Simulation summary

MACE-MPA-0 (machine-learned potential) predicts that Au2Sc3Zr [P4/mmm] has a shear modulus (Hill average) of 34.96 GPa, a Young's modulus (Hill average) of 91.01 GPa, an elastic constant C11 of 118.7 GPa, an elastic constant C12 of 48.52 GPa, an elastic constant C13 of 64.19 GPa and an elastic constant C33 of 97.44 GPa.
r2SCAN gives AlAsInP [P3m1] a shear modulus (Hill average) of 38.17 GPa, a Young's modulus (Hill average) of 97.33 GPa, an elastic constant C11 of 127.5 GPa, an elastic constant C12 of 50.07 GPa and an elastic constant C13 of 35.48 GPa.
SevenNet-0 (machine-learned potential) predicts that CoGaHf4 [P4/mcc] has a shear modulus (Hill average) of 28.09 GPa, a Young's modulus (Hill average) of 78.18 GPa, an elastic constant C11 of 151.9 GPa, an elastic constant C12 of 111.0 GPa, an elastic constant C13 of 96.98 GPa and an elastic constant C33 of 169.8 GPa.
PET-OMat-S (machine-learned potential) gives Al5Ru3 [C2/m] a shear modulus (Hill average) of 73.59 GPa, a Young's modulus (Hill average) of 192.5 GPa, a Poisson's ratio (Hill average) of 0.308, a longitudinal speed of sound in a polycrystal of 6.401 km/s, a transverse speed of sound in a polycrystal of 3.370 km/s and an elastic Debye temperature of 465.1 K.
SevenNet-l3i5 (machine-learned potential) predicts that Sr2Mg2ZnAu3Al4 [Cm] has a shear modulus (Hill average) of 16.04 GPa, a Young's modulus (Hill average) of 43.80 GPa, a Poisson's ratio (Hill average) of 0.365, a longitudinal speed of sound in a polycrystal of 3.483 km/s, a transverse speed of sound in a polycrystal of 1.606 km/s and an elastic Debye temperature of 192.3 K.
PET-OMAD-S (machine-learned potential) predicts that Ti4Rh4Bi3As [P-43m] has a shear modulus (Hill average) of 49.15 GPa, a Young's modulus (Hill average) of 131.6 GPa, an elastic constant C11 of 204.8 GPa, an elastic constant C12 of 102.3 GPa, an elastic constant C44 of 47.82 GPa and a Poisson's ratio (Hill average) of 0.339.
Stillinger-Weber (force field) gives CdZn4SeTe4 [Cm] a shear modulus (Hill average) of 21.87 GPa, a Young's modulus (Hill average) of 57.75 GPa, a Poisson's ratio (Hill average) of 0.320, a longitudinal speed of sound in a polycrystal of 3.818 km/s, a transverse speed of sound in a polycrystal of 1.963 km/s and an elastic Debye temperature of 215.1 K.
PET-MAD-S 1.6 (machine-learned potential) gives NaYPo2 [R-3m] a shear modulus (Hill average) of 18.90 GPa, a Young's modulus (Hill average) of 46.41 GPa, an elastic constant C11 of 66.55 GPa, an elastic constant C12 of 18.26 GPa, an elastic constant C13 of 13.98 GPa and an elastic constant C33 of 39.40 GPa.
MACE-MPA-0 (machine-learned potential) predicts that CsP3Zn4 [R-3m] has a shear modulus (Hill average) of 22.13 GPa, a Young's modulus (Hill average) of 56.00 GPa, an elastic constant C11 of 89.93 GPa, an elastic constant C12 of 35.21 GPa, an elastic constant C13 of 21.36 GPa and an elastic constant C33 of 46.51 GPa.
SevenNet-l3i5 (machine-learned potential) gives AuCu2In2NiTa2 [P-4m2] (remark: doubtful: it relaxed to a cell whose proportions differ from the given one's by over 8%) a shear modulus (Hill average) of 28.48 GPa, a Young's modulus (Hill average) of 80.57 GPa, an elastic constant C11 of 204.0 GPa, an elastic constant C12 of 133.0 GPa, an elastic constant C13 of 142.8 GPa and an elastic constant C33 of 173.4 GPa.
MACE-MPA-0 (machine-learned potential) predicts that Ge7Si6Sn3 [R3m] has a shear modulus (Hill average) of 32.69 GPa, a Young's modulus (Hill average) of 84.72 GPa, an elastic constant C11 of 114.3 GPa, an elastic constant C12 of 44.59 GPa, an elastic constant C13 of 43.98 GPa and an elastic constant C33 of 128.9 GPa.
EAM (force field) gives NiTa5 [Cmmm] a shear modulus (Hill average) of 46.76 GPa, a Young's modulus (Hill average) of 127.9 GPa, an energy relative to the P4/mmm structure of 23.62 meV/atom, a Poisson's ratio (Hill average) of 0.368, a longitudinal speed of sound in a polycrystal of 3.757 km/s and a transverse speed of sound in a polycrystal of 1.719 km/s.
PBEsol predicts that BiLiO6Sc2 [R3] (R3-ordered, unlike-pair fraction 12%) has a shear modulus (Hill average) of 49.82 GPa, a Young's modulus (Hill average) of 127.1 GPa, an elastic constant C11 of 203.4 GPa, an elastic constant C12 of 94.45 GPa, an elastic constant C13 of 45.78 GPa and an elastic constant C33 of 120.7 GPa.
PET-OMat-S (machine-learned potential) gives AlCoMg2 [P63/mmc] a shear modulus (Hill average) of 35.02 GPa, a Young's modulus (Hill average) of 90.31 GPa, an elastic constant C11 of 128.8 GPa, an elastic constant C12 of 67.76 GPa, an elastic constant C13 of 51.84 GPa and an elastic constant C33 of 76.14 GPa.
r2SCAN predicts that AsCa2H [P4/nmm] (at the lattice parameters of Ca2SbH) has a shear modulus (Hill average) of 14.18 GPa, a Young's modulus (Hill average) of 36.39 GPa, an elastic constant C11 of 38.77 GPa, an elastic constant C12 of 35.04 GPa and an elastic constant C13 of 8.35 GPa.
r2SCAN+D3(BJ) gives At2Sr [P-3m1] (at the lattice parameters of CaAt2) a shear modulus (Hill average) of 8.91 GPa, a Young's modulus (Hill average) of 23.48 GPa, an elastic constant C11 of 34.84 GPa, an elastic constant C12 of 13.58 GPa and an elastic constant C13 of 15.54 GPa.
SevenNet-0 (machine-learned potential) predicts that FeInSi2 [Cmcm] (remark: doubtful: it relaxed to a cell whose proportions differ from the given one's by over 8%) has a shear modulus (Hill average) of 15.57 GPa, a Young's modulus (Hill average) of 44.53 GPa, a Poisson's ratio (Hill average) of 0.430, a longitudinal speed of sound in a polycrystal of 4.582 km/s, a transverse speed of sound in a polycrystal of 1.603 km/s and an elastic Debye temperature of 217.4 K.
PBEsol+D3 gives ClCsF [I4/mmm] a shear modulus (Hill average) of 8.06 GPa, a Young's modulus (Hill average) of 21.46 GPa, an elastic constant C11 of 28.22 GPa, an elastic constant C12 of 16.37 GPa and an elastic constant C13 of 12.57 GPa.
MACE-MPA-0 (machine-learned potential) predicts that Fe2Rh5Si [Pbam] has a shear modulus (Hill average) of 85.28 GPa, a Young's modulus (Hill average) of 226.9 GPa, a Poisson's ratio (Hill average) of 0.330, a longitudinal speed of sound in a polycrystal of 5.806 km/s, a transverse speed of sound in a polycrystal of 2.924 km/s and an elastic Debye temperature of 408.8 K.
PET-OMat-S+D3(BJ) (machine-learned potential) predicts that AgAs2Rb5 [R-3m] has a shear modulus (Hill average) of 7.19 GPa, a Young's modulus (Hill average) of 18.85 GPa, an elastic constant C11 of 30.15 GPa, an elastic constant C12 of 14.41 GPa, an elastic constant C13 of 5.69 GPa and an elastic constant C33 of 38.13 GPa.
PET-MAD-S 1.6 (machine-learned potential) predicts that Al3Mo4W [I4/mcm] has a shear modulus (Hill average) of 110.7 GPa, a Young's modulus (Hill average) of 279.5 GPa, an elastic constant C11 of 377.0 GPa, an elastic constant C12 of 94.83 GPa, an elastic constant C13 of 111.9 GPa and an elastic constant C33 of 371.7 GPa.
r2SCAN+D3(BJ) gives 1T-HfS2 a shear modulus (Hill average) of 27.62 GPa, a Young's modulus (Hill average) of 67.21 GPa, an elastic constant C11 of 155.6 GPa, an elastic constant C12 of 29.32 GPa and an elastic constant C13 of 8.13 GPa.
SevenNet-l3i5 (machine-learned potential) gives CoPdPtY4 [P2/m] a shear modulus (Hill average) of 17.45 GPa, a Young's modulus (Hill average) of 48.40 GPa, a Poisson's ratio (Hill average) of 0.387, a longitudinal speed of sound in a polycrystal of 3.616 km/s, a transverse speed of sound in a polycrystal of 1.554 km/s and an elastic Debye temperature of 182.5 K.
MACE-MPA-0 (machine-learned potential) gives LiN3 [R-3m] (remark: doubtful: the cell is unstable against strain in DFT) a shear modulus (Hill average) of 18.26 GPa, a Young's modulus (Hill average) of 46.51 GPa, an elastic constant C11 of 60.46 GPa, an elastic constant C12 of 18.68 GPa, an elastic constant C13 of 13.07 GPa and an elastic constant C33 of 104.0 GPa.